First-principles data

We ran HSE06 with spin–orbit coupling on the Ga0.875Al0.125As–Al0.5625Ga0.4375As0.6875Sb0.3125 heterointerface, (001) orientation, at the in-plane lattice constant of GaAs and found that its conduction-band edge of the second layer above that of the first layer is 0.210 eV, its valence-band edge of the first layer above that of the second layer is -0.298 eV, its calculated energy gap of the first layer is 1.44 eV and its calculated energy gap of the second layer is 1.35 eV.

We ran r2SCAN+rVV10 with HSE06 band edges on a BaMoO4(001) (I4_1/a)/FeS2(100) (Pa-3) junction and found that its valence-band edge of the film above that of the substrate is -2.65 eV and its conduction-band edge of the film above that of the substrate is 0.631 eV.

When Cu(111) on Ta2C(0001) (anti-CdI2 structure) is calculated with r2SCAN+rVV10, the work of separation is 4.48 J/m^2, the work of adhesion (capped at twice the metal surface energy) is 3.71 J/m^2, the equilibrium contact angle is 0 ° and the interface distance d_int is 2.15 angstrom.

When the SiO2–BeY interface is calculated with r2SCAN with HSE06 band edges (remark: a learned potential made the glass; doubtful), the Schottky barrier height for holes is 5.97 eV.